Calculations on tetragonal FLaO (uniaxially strained by -2.4% along [110]) with PBEsol yield a strain averaged over the two transverse directions of 0.615 %. With AM05, we obtain for Ca2Cu6P5 in I4/mmm, No. 139 (biaxial ε_∥ = +2%, (001) plane) a N(E) within ~0.4 eV of E_F of 0.207 states/eV per atom. Calculations on HfTiCN in P3m1 with PET-OMAD-S (machine-learned potential) (remark: without LO-TO splitting) yield a highest-frequency Γ mode without LO–TO splitting of 727 cm-1. With LDA, we obtain for GeN8Si5 in Pm, No. 6 (biaxial ε_∥ = -1.5%, (010) plane) a calculated VBM–CBM gap of 3.69 eV. With PET-OMAD-S (machine-learned potential), we obtain for HgPd2Ti in Fm-3m, No. 225 an elastic tensor component C11 of 144.7 GPa, an elastic tensor component C12 of 171.6 GPa and an elastic tensor component C44 of 59.74 GPa. With PBEsol, we obtain for ScAlN2 in C2/m (+3% biaxial strain in the (001) plane, other dimensions held) (remark: without LO-TO splitting) a highest-frequency Γ mode without LO–TO splitting of 674 cm-1. With PBE, we obtain for Si3Sn in Pmma, No. 51 (uniaxially strained by +3% along [010]) a uniaxial stress (+ tensile, − compressive) of 2.472 GPa. With SCAN, we obtain for Li6CoO4 in P42/nmc an electron effective mass m* of 2.57 m_0. With HSE06, we obtain for rutile SnO2 in P42/mnm a calculated lowest direct bandgap of 2.356 eV. Measurements on it find a band gap of 3.6 eV (rutile, direct, low temperature). With PBE, we obtain for CaO6SrTi2 in I-42m, No. 121 a calculated VBM–CBM gap of 2.14 eV. With BLYP, we obtain for Sr2MgReO6 in Fm-3m (remark: doubtful: the smearing may have much effect on the result) a N(E) within ~0.2 eV of E_F of 0.422 states/eV per atom, a degree of spin polarisation around E_F of 55.13 % and a largest local magnetic moment (spin contribution) of 0.344 Bohr magnetons. Calculations on CoNiRuSi6 in P3m1, No. 156 with PBE yield a cell volume per atom of 13.8 Å³/atom. Calculations on MnP-type PtGe in Pnma (+2% uniaxial strain along [010], other dimensions held) with PET-OMAD-S (machine-learned potential) yield a strain-induced change in total energy of 3.803 meV atom⁻¹ and a uniaxial stress (+ tensile, − compressive) of 3.753 GPa. Calculations on CNRuTa in P3m1, No. 156 with r²SCAN yield a cell volume per atom of 10.6 Å³/atom. Calculations on CHf3N5Zr3 in Cm, No. 8 with PBE yield a formation energy per atom of -1.57 eV per atom. Calculations on a two-dimensional crystal of ClIn (fixed InBr cell) with PBE yield a calculated VBM–CBM gap of 2.86 eV. Calculations on B2Ba2HgO6 in R-3m, No. 166 (at a pressure of 7.5 GPa) with PBE yield a relative volume change of -8.371 %. With r²SCAN, we obtain for HfO6Sr2Zr in P4/m, No. 83 (fixed Sr2HfTiO6 cell) a m_h* (harmonic average over directions) of 1.202 m_0. Calculations on BCNbV in R3m, No. 160 with r²SCAN (remark: doubtful: the average over energy may be far from the value at the Fermi level itself, and can even change the other way) yield a N(E) within ~0.2 eV of E_F of 0.467 states/eV per atom. With r²SCAN+rVV10, we obtain for Ge2Sb4SeTe7 in Cm, No. 8 (uniaxially strained by -0.8% along [010]) a strain-induced change in total energy of 0.366 meV atom⁻¹ and a uniaxial stress (+ tensile, − compressive) of -0.489 GPa. With HSE06, we obtain for MnSe in P63/mmc, No. 194 (biaxial ε_∥ = +1.5%, (10-10) plane) (remark: doubtful: the step to a band edge, which was taken from another method's bands, may not hold here) a calculated VBM–CBM gap of 1.44 eV. As measured, unstrained MnSe (NaCl type, Fm-3m) has a band gap of 2.5 eV. Calculations on Si3Sn2 in R-3m, No. 166 with PBE yield a N(E) within ~0.2 eV of E_F of 0.137 states/eV per atom. With LDA, we obtain for Re2SSe3 in P-6m2, No. 187 (remark: doubtful: it includes the strain energy of another functional's geometry) a formation energy per atom of -0.22 eV per atom. With Tersoff (force field), we obtain for Ge7Si3 in R3m, No. 160 (biaxial ε_∥ = -1.5%, (0001) plane) a strain-induced change in total energy of 6.027 meV atom⁻¹ and a ⟨σ_∥⟩ (tension positive) of -3.033 GPa.